DFT results

| formula | space group | theory | calculated E_g [eV] | expt. |
|---|---|---|---|---|
| Ag3NaS3Tl2 | No. 194 | HSE | 0.79 | - |
| Ba7F8In2Se6 | No. 12 | GW (G0W0@r2SCAN) | 2.79 | - |
| FHg | No. 139 | HSE | 2.28 | - |
| Br6Mg2Zr | No. 11 | HSE | 0.99 | - |
| BrCl3Mo | No. 2 | r2SCAN+U+rVV10 | 0.77 | - |
| cubic AgCl6Cs2Sb | - | HSEsol | 2.05 | - |
| F6K2Ti | No. 164 | HSE | 7.25 | - |
| SiS2OF6 | P1 | HSE | 4.57 | - |
| Ac3NS3 | P63/m | r²SCAN | 1.92 | - |
| CsF6Ta | No. 148 | GW (G0W0@r2SCAN) | 11.27 | - |
| H3LiSr | No. 194 | GW (G0W0@r2SCAN) | 4.49 | - |
| CaTa2O6 | C2/c | GGA-PBE | 3.49 | CaTa2O6 (phase not stated): band gap 4.0 eV |
| Au3Cs4I13 | No. 204 | HSE | 0.58 | - |
| Ba2HN | No. 166 | HSE | 1.93 | - |
| IrRh2Sn3Zr3 | No. 190 | r²SCAN | 0.00 | - |
| MnO6Sn2Zn | No. 146 | r2SCAN+U | 1.21 | - |
| AlCs6Sb3 | No. 11 | HSE | 1.25 | - |
| K2NiP2 | Pnma | HSE | 2.06 | - |
| F6Rb3Y | No. 139 | HSE | 7.00 | - |
| AuCuTe4 | No. 13 | r²SCAN | 0.00 | - |
| NaMg2PCl2 | P-3m1 | DD-r2SCANH | 4.29 | - |
| Al2Te2Se | Imm2 | HSEsol | 2.60 | - |
| SrCuScSe3 | P21/m | DD-r2SCANH with spin-orbit coupling | 1.41 | - |
| F6HLu2Na | No. 82 | HSE | 5.38 | - |